According to r2SCAN, MgZn4SeS4 (Cm, #8) has a harmonic average of the effective mass of holes over crystal directions of 0.457 m0.
According to mBEEF, CdHg2Zn2Te5 (R3m, #160) (remark: doubtful: the gap is so narrow that the bands may be inverted) has a harmonic average of the effective mass of holes over crystal directions of 0.072 m0.
At the PBEsol level, SrCaMgPSb (Cmc21, #36) shows a harmonic average of the effective mass of holes over crystal directions of 0.439 m0.
At the r2SCAN+D3(BJ)-ATM level, ScIn2N3 (P-3m1, #164) shows a harmonic average of the effective mass of holes over crystal directions of 0.427 m0.